Calculated properties

Q: What does ωB97M-V/SMD//B3LYP-D4 give for the third transition state in the aqueous cleavage of the Si-Si bond of SiH2(OH)-SiH2SiH3 (a cluster model of silicon) by OH⁻ (3 further explicit waters, etchant at 1 mol/L, associative path; at this point: H transfer)?
A: The IAO charge on the central Si atom is 1.35 e and the net atomic charge of the leaving Si from IAO population analysis is -0.10 e.

Task: estimate the ωB97M-V/SMD//B3LYP-D4 result for the second intermediate in the aqueous cleavage of the Si-H bond of Si(GeH3)2(OH)-H (a cluster model of SiGe) by F⁻ (3 further explicit waters, etchant at 1 mol/L, associative path; at this point: with the bond broken and a new group on the center).
Answer: IAO charge on the central Si atom 1.19 e, net atomic charge of the leaving H from IAO population analysis -0.64 e and Wiberg bond index of the newly formed Si–F bond 0.58

Task: estimate the ωB97M-V/SMD//B3LYP-D4 result for the third transition state in the aqueous cleavage of the Si-C bond of Si(OH)3-CH2SiH3 (a cluster model of SiC or SiCO) by H3PO4 (3 further explicit waters, etchant at 1 mol/L, dissociative path; at this point: H transfer).
Answer: IAO charge on the central Si atom 1.89 e and net atomic charge of the leaving C from IAO population analysis -0.89 e

Q: What does ωB97M-V/SMD//B3LYP-D4 give for the second intermediate in the aqueous cleavage of the Si-H bond of Si(SiH3)(OH)2-H (a cluster model of silicon) by OH⁻ (3 further explicit waters, etchant at 1 mol/L, associative path; at this point: with the bond broken and a new group on the center)?
A: The IAO charge on the central Si atom is 1.53 e and the net atomic charge of the leaving H from IAO population analysis is -0.53 e.

Q: What does ωB97M-V/SMD//B3LYP-D4 give for the third transition state in the aqueous cleavage of the Si-Si bond of SiH2(OH)-SiH2CH3 (a cluster model of carbon-doped silicon) by F⁻ (3 further explicit waters, etchant at 1 mol/L, associative path; at this point: 2 H transfers)?
A: The IAO charge on the central Si atom is 1.44 e and the net atomic charge of the leaving Si from IAO population analysis is 0.16 e.

Q: What does ωB97M-V/SMD//B3LYP-D4 give for the second intermediate in the aqueous cleavage of the Si-Si bond of Si(OSiH3)(SiH3)2-SiH3 (a cluster model of silicon under its native oxide) by OH⁻ (3 further explicit waters, etchant at 1 mol/L, associative path; at this point: with the bond broken and a new group on the center)?
A: The IAO charge on the central Si atom is 1.03 e and the net atomic charge of the leaving Si from IAO population analysis is -0.23 e.

Task: estimate the ωB97M-V/SMD//B3LYP-D4 result for the third transition state in the aqueous cleavage of the Si-Si bond of SiH2(OH)-SiH2SiH3 (a cluster model of silicon) by F⁻ (3 further explicit waters, etchant at 1 mol/L, associative path; at this point: H transfer).
Answer: IAO charge on the central Si atom 1.43 e and net atomic charge of the leaving Si from IAO population analysis -0.19 e

Q: What does ωB97M-V/SMD//B3LYP-D4 give for the intermediate in the aqueous cleavage of the Si-Ge bond of SiH(GeH3)(OH)-GeH3 (a cluster model of SiGe) by water (3 further explicit waters, in pure water, direct path with no adduct; at this point: with the bond broken and a new group on the center)?
A: The IAO charge on the central Si atom is 1.24 e and the net atomic charge of the leaving Ge from IAO population analysis is -0.32 e.

Q: What does ωB97M-V/SMD//B3LYP-D4 give for the fourth transition state in the aqueous cleavage of the Si-O bond of SiF3-OSiF3 (a cluster model of SiO2) by HF with H3O⁺ (3 further explicit waters, etchant at 1 mol/L, its parts already together, associative path; at this point: Si-O breaks)?
A: The IAO charge on the central Si atom is 2.10 e and the net atomic charge of the leaving O from IAO population analysis is -0.91 e.

Q: What does ωB97M-V/SMD//B3LYP-D4 give for the second intermediate in the aqueous cleavage of the Si-Si bond of SiH(SiH3)2-SiH3 (a cluster model of silicon) by water (helped by NH3) (3 further explicit waters, etchant at 1 mol/L, associative path; at this point: with the bond broken and a new group on the center)?
A: The IAO charge on the central Si atom is 0.66 e, the net atomic charge of the leaving Si from IAO population analysis is -0.26 e and the Wiberg bond index of the newly formed Si–O bond is 0.74.

Task: estimate the ωB97M-V/SMD//B3LYP-D4 result for the fourth transition state in the aqueous cleavage of the Si-Ge bond of SiH(GeH3)F-GeH3 (a cluster model of SiGe) by F⁻ (3 further explicit waters, etchant at 1 mol/L, associative path; at this point: H transfer).
Answer: IAO charge on the central Si atom 1.33 e and net atomic charge of the leaving Ge from IAO population analysis -0.15 e

Task: estimate the ωB97M-V/SMD//B3LYP-D4 result for the third transition state in the aqueous cleavage of the Si-Si bond of SiHF-Si on an edge of a ten-atom cage cut from silicon and capped with H, as on a (100) face (a cluster model of silicon) by water (3 further explicit waters, in pure water, associative path; at this point: 2 H transfers).
Answer: IAO charge on the central Si atom 1.30 e and net atomic charge of the leaving Si from IAO population analysis -0.22 e

Task: estimate the ωB97M-V/SMD//B3LYP-D4 result for the second intermediate in the aqueous cleavage of the Si-C bond of Si(OH)3-CH2SiH3 (a cluster model of SiC or SiCO) by HF (3 further explicit waters, etchant at 1 mol/L, dissociative path; at this point: with the bond broken and nothing in its place).
Answer: IAO charge on the central Si atom 1.88 e and net atomic charge of the leaving C from IAO population analysis -0.89 e

Task: estimate the ωB97M-V/SMD//B3LYP-D4 result for the sixth transition state in the aqueous cleavage of the Si-Si bond of Si(NH2)3-SiH3 (a cluster model of silicon-rich nitride) by HF (3 further explicit waters, etchant at 1 mol/L, associative path; at this point: H transfer).
Answer: IAO charge on the central Si atom 1.82 e and net atomic charge of the leaving Si from IAO population analysis -0.04 e

Q: What does ωB97M-V/SMD//B3LYP-D4 give for the third transition state in the aqueous cleavage of the Si-Si bond of Si(SiH3)2(OH)-SiH3 (a cluster model of silicon) by water (helped by ethylenediamine) (3 further explicit waters, etchant at 1 mol/L, associative path; at this point: H transfer)?
A: The IAO charge on the central Si atom is 1.07 e and the net atomic charge of the leaving Si from IAO population analysis is 0.00 e.

Q: What does ωB97M-V/SMD//B3LYP-D4 give for the second intermediate in the aqueous cleavage of the Si-Ge bond of SiH(GeH3)2-GeH3 (a cluster model of SiGe) by water (3 further explicit waters, in pure water, associative path; at this point: with the bond broken and a new group on the center)?
A: The IAO charge on the central Si atom is 0.73 e, the net atomic charge of the leaving Ge from IAO population analysis is -0.34 e and the Wiberg bond index of the newly formed Si–O bond is 0.73.